{"compound": "hexagonal Rh3W", "space_group": "P63/mmc, hexagonal", "system": "(10-10) surface plane, 4.7 Å slab", "method": "r2SCAN", "work function Φ [eV]": 4.99}
{"compound": "triclinic Al11RuY", "space_group": "P-1, triclinic", "system": "neutral Al vacancy (next to 10 Al), 26-atom cell, μi = μi(pure element)", "method": "r2SCAN+SOC", "remark": "doubtful: it includes the strain energy of another functional's geometry", "formation energy E_f [eV]": -0.10}
{"compound": "cubic ZnSr4", "space_group": "Pm-3m, cubic", "system": "neutral Sr vacancy (12-fold site), simulation box of 35 atoms", "method": "r2SCAN", "density of electronic states g(E) within roughly 0.4 eV on either side of the Fermi level [states/eV per atom]": 1.258}
{"compound": "monoclinic Y2MgF8", "space_group": "C2/m, monoclinic", "system": "(001) surface plane, 8.6 Å slab", "method": "PBEsol", "electron affinity χ [eV]": 1.38}
{"compound": "ZrReS4", "system": "neutral S vacancy (site 2 of 3) in a sheet, 36-atom cell", "method": "r2SCAN", "thickness d from the bottommost to the topmost atom [Å]": 3.289, "average outward relaxation of the first-neighbor shell around the defect [Å]": -0.082, "maximum atomic displacement in the host lattice [Å]": 0.424}
{"compound": "Au6AgIn3", "space_group": "P21/m", "system": "neutral In vacancy (next to 1 Ag and 8 Au), 40-atom cell, from the pure elements", "method": "SevenNet-0 (machine-learned potential)", "formation energy E_f [eV]": 1.13}
{"compound": "Y4GeBiSe2", "space_group": "P2/m", "system": "Sn substituting for Bi, 1 in 4", "method": "r2SCAN+SOC", "remark": "doubtful: it includes the strain energy of another functional's geometry", "energy of substitution [eV]": 0.32}
{"compound": "stannite CdCu2SiTe4", "system": "substitutional Cr on the Cu site, substitution level 1/8", "method": "r2SCAN", "lattice parameter a [Å]": 6.175, "lattice parameter c [Å]": 11.91, "doped-site bond distance d_avg, averaged over the 4 nearest neighbours [Å]": 2.711, "relative change in mean atomic volume [%]": 1.382}